tetragonal V14MoIr (space group P4/mmm, No. 123) / DFT (r2SCAN) / worst-axis ρ0λ 5.66 ×10⁻¹⁶ Ω m² / spin polarization of the current -1 %
cubic Mg4Bi3 (space group I-43d, No. 220) / r2SCAN+rVV10 / avg. Bader vol. (Mg) 7.8 Å^3 / avg. Bader vol. (Bi) 49.4 Å^3